Computed values

A vacancy of Al in θ-Al2O3 (C2/m) (charge +1, spin 1, on the Al site with 4 O at a mean 1.77 Å, about C1 symmetry, nucleus: Al with 5 O at 1.79 to 1.95 Å, part of the defect, 3.49 Å from the atom with the most spin) was studied in r2SCAN on HSE06 geometries (remark: the state is in doubt), where its quadrupole coupling eQVzz/h of ²⁷Al equals -8.52 MHz and its net spin on the atom (in its Voronoi cell) equals -0.002 electrons.
Within r2SCAN on HSE06 geometries, As on Al's site in wurtzite AlN (P63mc) (charge -1, spin 1/2, about Cs symmetry, nucleus: Al with 4 N at 1.82 to 1.91 Å, 3.43 Å from the atom with the most spin) (remark: this charge is never the stable one) is found to have a quadrupole coupling eQVzz/h of ²⁷Al of -4.35 MHz and a net spin on the atom (in its Voronoi cell) of 0.008 electrons.